DFT results

[PBEsol + Landauer transport] hcp Ru(0001) / 7 S atoms nm⁻² / hcp Ru(0001), sequence from the lowest layer up, close-packed atomic rows parallel to each other (remark: the same calculation in r2SCAN missed its lab check on sharp joins of pure metals; an idealized interface; a lower structure may exist): specific resistance = 0.768 fΩ m², mean electron reflection probability = 56.5 %, G/A (Landauer) = 0.7353 ×10¹⁵ S/m²